Computed values

| Crystal | Space group | Case | Theory | Remark | Result |
|---|---|---|---|---|---|
| Pd3H2Se | I4/mmm, tetragonal | - | a learned potential, on a structure that the potential relaxed and DFT didn't | - | volume by a learned potential, on a structure that it relaxed and DFT didn't 11.98 Å³ per atom; formation energy by a learned potential, on a structure that it relaxed and DFT didn't -0.094 eV per atom; energy above rivals by a learned potential, on a structure that it relaxed and DFT didn't 91 meV per atom |
| Al2SiTe | I-42d, tetragonal | temperature: 300 | Boltzmann equation in r2SCAN | - | mean lattice thermal conductivity in r2SCAN at 300 K 15.7 W/(m K); lattice thermal conductivity in its worst direction at 300 K by the Boltzmann equation in r2SCAN 14.78 W/(m K); ratio of the best direction's lattice thermal conductivity to the worst's at 300 K by the Boltzmann equation in r2SCAN 1.09; mean width of the phonons, as a share of their frequency, at 300 K by the Boltzmann equation in r2SCAN 0.70 %; share of the lattice thermal conductivity that is tunnelling between modes at 300 K by the Boltzmann equation in r2SCAN 1.00 % |
| CdSc2O4 (cadmium scandium oxide) | Cmcm, orthorhombic | - | r2SCAN | - | volume 11.7 Å³/atom |
| langbeinite-type Tl2Mg2(SO4)3 | - | (111) surface plane | r2SCAN | may be polar | surface energy 0.66 J/m2 |
| Ni-Cu-Be compound NiCu5Be7 | R3m, rhombohedral | - | r2SCAN | - | net magnetic moment 0.00 μB/atom |
| Ru5Si3 (ruthenium silicide) | P4/mmm, tetragonal | - | r2SCAN | - | volume 12.7 Å³/atom |
| Mn-Ni-Sn compound MnNiSn | Cmcm, orthorhombic | - | r2SCAN | - | largest atomic moment 3.89 μB; magnetisation 0.00 T; size of the spin polarisation at Fermi level 0.00 %; lead of parallel spins over the best other order -29 meV per magnetic atom |
| AlV7O16 (aluminum vanadium oxide) | C2/c, monoclinic | gap: HSE06, wavelength: 365, period: 100, width: 30, height: 150 | r2SCAN+U with the gap of HSE06, with independent particles | - | film's refractive index n at 365 nm 2.95; film's extinction coefficient k at 365 nm 0.27 |
| CuNi4O5 (copper nickel oxide) | P-1, triclinic | - | r2SCAN+U+rVV10 | - | shear modulus 96 GPa; Young's modulus 250 GPa |
| Ti6SiN4 | Cmcm, orthorhombic | (130) surface plane | r2SCAN | - | surface energy 1.56 J/m2 |
| Cs4Al2O5 (cesium aluminum oxide) | Pnma, orthorhombic | - | r2SCAN | - | net magnetic moment 0.00 μB/atom |
| YScSnSe4 (yttrium scandium tin selenide) | R3m, rhombohedral | - | Meep, on r2SCAN+rVV10 with the gap of HSE06 | - | wire-grid extinction ratio at 365 nm 46.5 dB; wire-grid transmittance at 365 nm 56 % |
| (ClF2)(AsF6) | C2/c | (530) surface | r2SCAN+rVV10 | perhaps lowered by a distortion | surface energy 0.14 J/m2 |
| AgAuGa2Te4 (silver gold gallium telluride) | I-4, tetragonal | - | r2SCAN+rVV10 | - | density 6.65 g/cm³; energy above competing phases 21 meV/atom; cohesive energy 3.14 eV/atom |
| silicon phosphide (SiP) | P2/m, monoclinic | - | r2SCAN | - | net magnetic moment 0.00 μB/atom |
| La2HPO2 | Cm, monoclinic | - | r2SCAN+D4 | - | shear modulus 46 GPa; Young's modulus 120 GPa |
| indium nitride (InN) | Pa-3, cubic | - | Meep, on r2SCAN | - | wire-grid extinction ratio at 193 nm 32.7 dB; wire-grid transmittance at 193 nm 28 % |
| Pd-Cu compound Pd2Cu3 | P4/m, tetragonal | - | phonons alone in r2SCAN, at 300 K | - | mean free path of electrons at 300 K 51.1 nm |
| InSbS3 | Pnma, orthorhombic | - | HSEsol | - | calculated least direct gap 2.25 eV; density 4.73 g/cm³ |
| Er-Sc-Zr-Ru compound ErScZr2Ru4 | P4mm, tetragonal | - | r2SCAN, with independent particles | - | film's extinction coefficient k at 365 nm 2.54; film's refractive index n at 365 nm 3.73 |
| defect chalcopyrite cadmium thioaluminate | - | - | DD-r2SCANH with spin-orbit coupling | - | excess of the least direct gap over the band gap by DD-r2SCANH 0.04 eV |
| ScSbO4 | P21212 | - | r2SCAN | - | volume 11.6 Å³/atom |
| orthorhombic tin monosulfide | Pnma, orthorhombic | temperature: 600, bands: hse06, doping: 19 | Boltzmann transport at a constant relaxation time (r2SCAN's bands fitted to HSE06's, with spin-orbit coupling) | - | Seebeck coefficient with 10¹⁹ holes per cm³ at 600 K from the bands alone 397 μV/K; conductivity mass with 10¹⁹ holes per cm³ at 600 K 0.57 mₑ; complexity factor with 10¹⁹ holes per cm³ at 600 K 2.7; peak power factor with holes at 600 K for 10 fs 22.0 μW/(cm K²); peak power factor with holes at 600 K for 10 fs along the best axis 40.7 μW/(cm K²); ratio of the best axis's peak power factor with holes at 600 K to the worst axis's at that doping 5.9 |
| Zn2CoGa3O8 (zinc cobalt gallium oxide) | R-3m, rhombohedral | temperature: 300 | r2SCAN | - | lattice thermal conductivity in its best direction at 300 K by the Boltzmann equation in r2SCAN 28.09 W/(m K); mean lattice thermal conductivity with one isotope of each element at 300 K by the Boltzmann equation in r2SCAN 27.66 W/(m K); share of the heat-carrying phonons' scattering that is by four-phonon collisions at 300 K by the Boltzmann equation in r2SCAN 3.3 %; free path beyond which half of the heat is carried at 300 K by the Boltzmann equation in r2SCAN 208.3 nm; lattice thermal conductivity along a at 300 K by the Boltzmann equation in r2SCAN 26.63 W/(m K); lattice thermal conductivity along b at 300 K by the Boltzmann equation in r2SCAN 26.63 W/(m K) |